Q: What does DFT-r2SCAN give for the (1 1 1) surface plane of chromium (Im-3m, cubic) (4.9 Å slab)?
A: The mean nearest-neighbour (NN) spacing is 2.218 Å, the film thickness measured between the outermost atomic centers is 3.522 Å and the shortest interatomic distance is 2.178 Å.

Q: What does DFT-PBE give for the (100) surface of TiNbO4 (I-4m2) (5.9 Å film)?
A: The mean nearest-neighbour (NN) spacing is 1.910 Å, the film thickness measured between the outermost atomic centers is 4.770 Å and the shortest interatomic distance is 1.806 Å.

Q: What does DFT-PBE give for a (110)-oriented slab of hafnium disilicide (~11 Å thick, outermost Hf replaced by Ti)?
A: The mean nearest-neighbour (NN) spacing is 2.509 Å, the geometric thickness (center to center of the outermost atoms) is 9.211 Å and the substituent–host nearest-neighbor distance in the film is 2.499 Å.

Task: estimate the DFT-PBEsol result for a (0001)-oriented slab of TaMo<sub>4</sub> (~14 Å thick ({111} of the parent cubic lattice), outermost Mo replaced by Re).
Answer: mean nearest-neighbour (NN) spacing 2.606 Å, geometric thickness (center to center of the outermost atoms) 12.00 Å and substituent–host nearest-neighbor distance in the film 2.401 Å

Q: What does DFT-PBE give for the (110) surface of B2 CoTi (Pm-3m) (4.2 Å film)?
A: The mean nearest-neighbour (NN) spacing is 2.382 Å, the film thickness measured between the outermost atomic centers is 2.133 Å and the shortest interatomic distance is 2.382 Å.

Q: What does DFT-PBE give for the (1 0 0) surface plane of SrAuSi<sub>3</sub> (I4mm, tetragonal) (6.7 Å slab)?
A: The mean nearest-neighbour (NN) spacing is 2.654 Å, the film thickness measured between the outermost atomic centers is 4.627 Å and the shortest interatomic distance is 2.483 Å.

Q: What does DFT-PBE give for the (100) surface of CdSnO3 (C2/m) (5.8 Å film)?
A: The mean nearest-neighbour (NN) spacing is 2.122 Å, the film thickness measured between the outermost atomic centers is 4.748 Å and the shortest interatomic distance is 2.013 Å.

Task: estimate the DFT-PBEsol result for the (1 1 0) surface plane of Cs<sub>2</sub>NaScI<sub>6</sub> (Fm-3m, cubic) (8.4 Å slab).
Answer: mean nearest-neighbour (NN) spacing 3.079 Å, film thickness measured between the outermost atomic centers 7.823 Å and shortest interatomic distance 2.758 Å